aqueous [VOF2(OH)(H2O)]⁻, trigonal bipyramidal, doublet by ωB97M-V/SMD//B3LYP-D4 with 12 explicit outer waters → total IAO charge on the outer water molecules -0.20 e
[Hf(CH₃O₃S)(OH)₃(H₂O)₂]⁰(aq), octahedral, singlet, ligand bound by 1 sulfuryl O; ligand, in any protonation state: methanesulfonate by ωB97M-V/SMD//B3LYP-D4 with 12 explicit outer waters → total IAO charge on the outer water molecules -0.09 e
[Ag(CN)₄]³⁻(aq), tetrahedral, singlet, ligand bound by 4 C; ligand, in any protonation state: cyanide by ωB97M-V/SMD//B3LYP-D4 with 12 explicit outer waters → total IAO charge on the outer water molecules -0.57 e
[MoOF₄(H₂O)]⁰(aq), S = 0 state in an octahedral environment by ωB97M-V/SMD//B3LYP-D4 with 12 explicit outer waters → total IAO charge on the outer water molecules 0.14 e
[Ga(H₂NSO₃)(H₂O)₅]²⁺(aq), octahedral, singlet, ligand bound by 1 sulfuryl O; ligand, in any protonation state: sulfamate by ωB97M-V/SMD//B3LYP-D4 with 12 explicit outer waters → total IAO charge on the outer water molecules 0.76 e
aqueous [Cu(CO3)(H2O)]⁻, linear, singlet, ligand bound by 1 O; ligand, in any protonation state: carbonate by ωB97M-V/SMD//B3LYP-D4 with 12 explicit outer waters → total IAO charge on the outer water molecules -0.25 e
[CrO₂(O₂)(OH)]- in aqueous media, roughly trigonal bipyramidal, singlet, ligand bound by 2 O; ligand, in any protonation state: peroxide by ωB97M-V/SMD//B3LYP-D4 with 12 explicit outer waters → total IAO charge on the outer water molecules -0.13 e
[TiO(SO₄)(H₂O)₄]⁰(aq), octahedral, singlet, ligand bound by 1 sulfuryl O; ligand, in any protonation state: sulfate by ωB97M-V/SMD//B3LYP-D4 with 12 explicit outer waters → total IAO charge on the outer water molecules 0.19 e
[Fe(C₂H₂N₃)(H₂O)₅]+ in aqueous media, octahedral, quintet, ligand bound by 1 ring N; ligand, in any protonation state: 1,2,4-triazole by ωB97M-V/SMD//B3LYP-D4 with 12 explicit outer waters → total IAO charge on the outer water molecules 0.23 e
[WO₂(HPO₄)(H₂PO₄)(OH)(H₂O)]²⁻(aq), octahedral, singlet, ligand bound by 2 phosphoryl O, protonated at phosphoryl O ×3; ligand, in any protonation state: phosphate by ωB97M-V/SMD//B3LYP-D4 with 12 explicit outer waters → total IAO charge on the outer water molecules -0.21 e
[Cd(H₂PO₄)(H₂O)₅]+ in aqueous media, octahedral, singlet, ligand bound by 1 phosphoryl O, protonated at phosphoryl O ×2; ligand, in any protonation state: phosphate by ωB97M-V/SMD//B3LYP-D4 with 12 explicit outer waters → total IAO charge on the outer water molecules 0.40 e
[TiF₄(H₂O)₂]⁰(aq), S = 0 state in an octahedral environment by ωB97M-V/SMD//B3LYP-D4 with 12 explicit outer waters → total IAO charge on the outer water molecules 0.32 e
[Al(C₆H₁₃NO₄)(OH)(H₂O)₄]²⁺(aq), octahedral, singlet, ligand bound by 1 carboxyl O, protonated at alcohol O ×2 and amine N; ligand, in any protonation state: bicinate by ωB97M-V/SMD//B3LYP-D4 with 12 explicit outer waters → total IAO charge on the outer water molecules 0.40 e
[Cd(C₃H₂O₄)(H₂O)₆]⁰(aq), capped trigonal prismatic, singlet, ligand bound by 1 carboxyl O; ligand, in any protonation state: malonate by ωB97M-V/SMD//B3LYP-D4 with 12 explicit outer waters → total IAO charge on the outer water molecules -0.09 e
[VO₂(H₃SiO₄)(OH)]- in aqueous media, tetrahedral, singlet, ligand bound by 1 O, protonated at O ×3; ligand, in any protonation state: silicate by ωB97M-V/SMD//B3LYP-D4 with 12 explicit outer waters → total IAO charge on the outer water molecules -0.06 e
aqueous [In(C3H3O4)(H2O)5]²⁺, octahedral, singlet, ligand bound by 1 carboxyl O, protonated at carboxyl O; ligand, in any protonation state: malonate by ωB97M-V/SMD//B3LYP-D4 with 12 explicit outer waters → total IAO charge on the outer water molecules 0.74 e